Calculated properties

We ran HSE06 on r2SCAN geometries on Si_Sn-doped Zn$_2$SnO$_4$ (P$_{4122}$) at 25% site fraction, 3.1×10²¹ Si/cm³ (periodic neutral impurities, r2SCAN lattice of the undoped host, spin-orbit coupling neglected) (remark: not checked against measurements; other states lie between the host-like edges) and found that its computed energy gap between the highest occupied and lowest unoccupied bands of the doped cell on the k-point mesh is 2.999 eV.
We ran DFT-PBEsol on the band of the Mo-C stretch of CH3 bonded to Mo and Si (mixed with the skeletal bend at Si bonded to three C and three Mo; one mode per cell) at the reacting site before the step F* + SiMe3* → SiMe3F (earlier: SiMe3F dissociates at its bond to F) on adsorbate-free Mo(110) (1.1 nm² supercell) (remark: such values missed their lab check in r2SCAN+rVV10) and found that its harm. freq. is 332 1/cm.
We ran HISS on Co$_\text{Si}$ in 3C-SiC (net magnetization 1 μB (q = 0), 2 μB (q = -1), metastable geometry for q = -1) (remark: this method missed its lab check) and found that its (0/−1) charge transition level above the VBM is 1.48 eV and its (0/−1) charge transition level below the CBM is 1.27 eV.
We ran r2SCAN on HSE06 geometries on the Al$_\text{Si}$-Li$_\text{i}$ complex in low quartz (SiO$_2$) (charge -1, spin 1/2, about C1 symmetry, nucleus: O with 2 Si at 1.66 to 1.73 Å and 1 Li at 1.83 Å, 1.73 Å from the atom with the most spin) (remark: this charge is never the stable one; the sign means little, as η is near 1) and found that its C$_Q$(¹⁷O) is 2.88 MHz.
We ran DFT-r2SCAN on the Si$_\text{Al}$-V$_\text{Al}$ complex in wurtzite AlN (charge state +1, C1 symmetry) (remark: the ground state's spin is unsure) and found that its minimum Si-N bond distance at the defect site is 1.716 angstrom and its total spin magnetic moment is 3 Bohr magnetons.
We ran HISS on interstitial oxygen in amorphous indium gallium zinc oxide (In:Ga:Zn = 2:1:1) (remark: a learned potential made the glass; not checked against measurements; it may sooner change its charge at most sites; a lower hop is often missed) and found that its standard deviation over sites of the lowest single-hop barrier (charge -2, the spare oxide ion moves on) is 0.36 eV and its standard deviation over sites of the lowest single-hop barrier (charge 0, the O-O bond passes to another pair of O) is 0.28 eV.
We ran r2SCAN+rVV10 on the reaction Si-O + HCl → Si-Cl + H-O of one molecule with one Si-O bond in amorphous phase of Si$_4$O$_5$N$_2$ (local environment of one bond selected as typical: 1.64 Å long, 3 O and 1 N on the attacked Si, 2 Si on the outgoing O, whose other bond lies at 117° to it, in the pre-reaction complex) (remark: a learned potential made the glass) and found that its QTAIM charge of the attacked Si center is 3.23 e, its Bader charge q(O) of the leaving atom is -1.64 e, its QTAIM charge of the molecule's Cl atom is -0.31 e and its net atomic charge of the transferred H from Bader analysis is 0.32 e.
We ran DFT-PBEsol on a cluster of 6 Sn atoms on a MoTe$_2$ monolayer (most stable cluster geometry obtained, surface reaction not included) (remark: the same calculation in r2SCAN+rVV10 missed its lab check; the program warned about an electronic state) and found that its per-atom atomization energy of the supported cluster, to free atoms and the bare surface is 2.98 eV.
We ran harmonic transition-state theory on optB88-vdW//rev-vdW-DF2 on the reaction AlH3(N(CH3)3)* → AlH3* + N(CH3)3* on Al-terminated Al3Ta(110) precovered with 7.2 Cl per nm² (1.4 nm² surface supercell) (remark: the same calculation in rev-vdW-DF2 missed its lab check on clean surfaces' barriers; the surface itself rearranges; an adsorbed state may be short-lived; the layer has a lower arrangement that the search missed; may include a further rebuilding of the surface; may be too fast, as any rise to the separated fragments isn't counted; further bonds break past the saddle) and found that its log10 of the forward rate constant in s⁻¹ at 200 °C is 1.1, its log10 of the forward rate constant in s⁻¹ at 300 °C is 3.4 and its log10 of the forward rate constant in s⁻¹ at 400 °C is 5.0.
We ran HSE06 on r2SCAN geometries on a 3C-SiC crystal (F-43m) with 1.5×10²¹ zinc atoms per cubic centimeter incorporated on 3.12% of its carbon sites (periodic neutral impurities, r2SCAN lattice of the undoped host, spin-orbit coupling neglected) (remark: not checked against measurements; the valence band edge is ill-defined) and found that its computed mean energy of the lowest majority-spin Zn p level in the gap (above the valence band edge) is 0.870 eV, its computed bottom of the lowest majority-spin Zn p level in the gap (above the valence band edge) is 0.870 eV, its computed top of the lowest majority-spin Zn p level in the gap (above the valence band edge) is 0.87 eV, its filling of the lowest majority-spin Zn p level in the gap is 100 % and its share on Zn of the lowest majority-spin Zn p level in the gap is 29 %.
When a C atom (bonded to 2 O and C, and to W of the surface) of intact adsorbed CF3COOH on adsorbate-free W(110) (coverage 0.88 × 10¹⁴ cm⁻²) is calculated with RPBE ΔSCF on r2SCAN+rVV10 geometries (remark: its lab check passed, but had no case like this), the E$_B$(C 1s) (E$_F$ = 0, calibrated to one experimental line) is 286.80 eV.
We ran DD-RSH-CAM on Sr$_\text{Hf}$ in t-HfO$_2$ (remark: this charge state isn't settled) and found that its nearest-neighbor Sr-O distance (charge state 0) is 2.34 angstrom, its Δr(Sr) from the lattice site, q = 0 is 0.09 angstrom, its nearest-neighbor Sr-O distance (charge state -2) is 2.37 angstrom and its Δr(Sr) from the lattice site, q = -2 is 0.03 angstrom.
We ran r2SCAN+rVV10//rev-vdW-DF2 on solid Ti(C13H21)(C7H7) (C13H21 has SMILES CC(C)(C)c1cc[c-](C(C)(C)C)c1, C7H7 has SMILES C1=CC=C[CH-]C=C1) (molecular crystal, space group P21/c, 4 formula units per primitive cell, hypothetical packing copied from the Zr analogue) (remark: the same calculation in rev-vdW-DF2 missed its lab check on differences between like compounds) and found that its electronic energy change on sublimation (no vibrational terms) is 127.0 kJ mol⁻¹ and its estimated sublimation enthalpy ΔH$_{sub}$ at 298 K (static ΔE$_{sub}$ − 2RT) is 122.0 kJ mol⁻¹.
When the gas-phase formation of RhHF$_5$ and SiF(CH$_3$)$_3$ from RhF$_6$ and SiH(CH$_3$)$_3$ via ligand exchange is calculated with ωB97M-V//ωB97X-D3(BJ) (remark: not checked against measurements; a species has a lower, rearranged form), the Δ$_r$H(298 K) is -229.0 kJ mol⁻¹, the molar Gibbs energy change on reaction at 100 °C and a pressure of 1 bar is -244.6 kJ mol⁻¹, the molar Gibbs energy change on reaction at 200 °C and a pressure of 1 bar is -248.5 kJ mol⁻¹, the molar Gibbs energy change on reaction at 300 °C and a pressure of 1 bar is -252.3 kJ mol⁻¹ and the molar Gibbs energy change on reaction at 400 °C and a pressure of 1 bar is -256.1 kJ mol⁻¹.
When an O atom (neighbours Zn at 1.93 Å (which has 4 O), In at 2.15 Å (6 O), In at 2.17 Å (5 O), In at 2.22 Å (5 O)) in amorphous In-Ga-Zn oxide (In:Ga:Zn = 5:1:3) (defect-free, quenched sample 2, 1 eV broadening, energy scale calibrated to ZnO's measured peak) is calculated with LAK with a full core hole on r2SCAN geometries (remark: such values missed their lab check; a learned potential made the glass), the O K-edge onset energy (σ = 0.25 Mb) is 531.63 eV, the spectral centroid E$_c$ of the oxygen K-edge absorption in the range 528 to 548 eV is 538.39 eV, the E$_{peak}$ (O K-edge XAS, peak 1 of 4) is 533.2 eV, the O K-edge absorption peak energy (2nd of 4 peaks) is 535.0 eV, the position of the 3rd of 4 oxygen K-edge X-ray absorption peaks is 537.5 eV and the O K-edge XANES peak energy (peak 4 of 4) is 539.9 eV.
We ran optB86b-vdW on r2SCAN geometries on aluminum-site bismuth in TiAlN2 (I4_1/amd) (an ordered alloy) (remark: not checked against measurements) and found that its dissolution energy of Bi with elemental bulk Bi and Al as reference states is 8.60 eV.
When a Ga atom (bonded to 5 O; 3.89 Å from the defect) at an O vacancy (charge 0; the missing O was bonded to 2 In and 1 Zn; nearest metals In at 1.9 Å, Zn at 2.3 Å, Zn at 2.6 Å, In at 2.7 Å and Zn at 3.2 Å) in amorphous In-Ga-Zn oxide (In:Ga:Zn = 2:1:2) is calculated with HSE06 on r2SCAN geometries (remark: such values missed their lab check; a learned potential made the glass; it may ionize in a larger cell), the ⁷¹Ga C_Q is -19.0 MHz.
We ran r2SCAN+rVV10 + harmonic transition-state theory on rescaled rev-vdW-DF2 geometries and vibrations on migration of atomic phosphorus into the Ru(10$\bar{1}$5) stepped surface (P at 1.0 atoms/nm², initial state the most stable surface site, final state the most stable site 2.15–4.3 Å beneath the surface) (remark: not checked against measurements; a lower route may have been missed) and found that its lg(k/s⁻¹) at 200 °C is -57.4, its lg(k/s⁻¹) at 300 °C is -45.3 and its lg(k/s⁻¹) at 400 °C is -36.7.
We ran optB86b-vdW on r2SCAN geometries on In$_\text{Rh}$ in orthorhombic RhSi (Pnma) (chemical-potential range limited by precipitation of the pure elements or by vacancies forming spontaneously, without other compounds as competing phases) (remark: not checked against measurements) and found that its solution energy of In under Rh-rich conditions, relative to bulk In is 2.90 eV and its solution energy of In under Si-rich conditions, relative to bulk In is 1.34 eV.
We ran rev-vdW-DF2 on Ni(CH3N(CH3)CH2CHN(CH3)CH3)Cl2 adsorbed on Ni(111) (remark: this method missed its lab check; some starts fell apart, so it may be short-lived) and found that its formation energy with Ni(s), CH$_4$(g), NH$_3$(g), HCl(g) and H$_2$(g) as reference species is 2.65 eV.
We ran rev-vdW-DF2 on the surface reaction Hf(N(CH$_3$)$_2$)3(NH)* → Hf(N(CH$_3$)$_2$)3* + NH* on HfN(100) with mixed Hf/N termination (remark: this method puts whole depositions too far uphill) and found that its reaction energy at infinite separation of the adsorbed species is 1.92 eV.
We ran r2SCAN-D4/SMD//B3LYP-D4 on the aqueous cleavage of the Si-N bond of Si(OSiH3)3-NHSiH3 (a cluster model of silicon oxynitride) by HO2⁻ (keeping its O-O bond) (3 additional explicit H₂O, etchant at 1 mol L⁻¹, associative reaction path) (remark: this method missed its lab check; the change with temperature is unreliable; ωB97M-V's Si-N barriers are far below those from measured etch rates) and found that its base-10 logarithm of the per-bond Eyring rate in s⁻¹ at 80 °C and an etchant concentration of 1 mol L⁻¹ is 7.3.
We ran HISS on Ge_2O≡Ge dangling bond near the Ge(001)/HfO$_2$ interface (0.4 Å into the Ge from interface 2, the lower (001) face of Ge against HfO2, total charge +1, reaction: Ge-H → bare Ge + H in a nearby bond) (remark: one path at one site in one model; a carrier stays in the bands, so the reacting atoms have another charge; not checked against measurements) and found that its E$_{FS}$ − E$_{IS}$ is 1.40 eV.
When polar o-HfO$_2$ with 6.25% of the cations replaced by Gd and 1.56% of the O sites left vacant as compensation (Hf$_{30}$Gd$_2$O$_{63}$ SQS supercell, one configuration, matched to the polar phase's (111) plane at -1% biaxial strain, own lowest-energy orientation) is calculated with HSE06 on r2SCAN+rVV10 geometries (remark: not checked against measurements; 4f levels left out), the computed energy gap (counting any defect levels) is 4.88 eV.